Simulation summary

Task: estimate the LAK result for TeSeO4 [Pmc21].
Answer: median of the energy distribution of optical transitions 7.397 eV

Q: What does HSE06 give for a neutral Rb vacancy (site 1 of 3) in CsRb3Cd2Sn2 [Pm] (32-atom cell, from the pure elements) (remark: doubtful: it includes the strain energy of another functional's geometry)?
A: The defect formation enthalpy ΔH_f is 1.11 eV.

Task: estimate the MS0 result for PPb6SnTe6 [P1] (close pair) (remark: doubtful: it includes the strain energy of another functional's geometry).
Answer: energy change ΔE on forming the pair from isolated defects 0.076 eV

Task: estimate the r²SCAN result for Ag3Hf3HgMg2Ti3 [Cmm2].
Answer: DOS near E_F (about ±0.4 eV) 0.579 states/eV per atom, Voigt–Reuss–Hill shear modulus 46.97 GPa, VRH-averaged elastic modulus E 121.0 GPa, Γ-point frequency of the computational cell's topmost phonon branch 261.3 cm-1, mixing energy relative to MgHfTiAg and HgHfTiAg in the P4mm structure -20.57 meV/atom and isotropic Poisson ratio (VRH) 0.288

Task: estimate the LDA result for Ag7Au2 [P-31m].
Answer: computed band gap E_g 0.00 eV

Q: What does revTPSS give for Ni substituting for Co in Ti3CoZn2 [P4/mmm] (1 in 4)?
A: The spin polarization near E_F is 16.12 % and the largest single-site spin moment (m_max) is 1.159 Bohr magnetons.

Q: What does PET-OMAD-S (machine-learned potential) give for the point defect V_Ga^{0} in As5Ga2In4P [C2] (36-atom cell, from the pure elements)?
A: The defect formation enthalpy ΔH_f is 3.12 eV.

Q: What does PBEsol+DMFT give for Li substituting for Na in KNaRu2O6 [C2/c] (25% Li) (remark: not the ground state)?
A: The largest screened d-shell local moment in the paramagnetic phase is 0.715 Bohr magnetons and the largest instantaneous d-shell moment m_inst is 1.573 Bohr magnetons.